{"compound": "Ni diffusion along the (10-12)[1-210] symmetric tilt grain boundary in hcp Ru", "method": "r²SCAN", "remark": "this method missed its lab check", "Em(Ni_Ru–V_Ru) along [1-210] [eV]": 2.58, "Em(Ni_Ru–V_Ru) along [10-1-1] [eV]": 2.68, "Ni interstitial(cy) migration barrier along [1-210] [eV]": 0.75}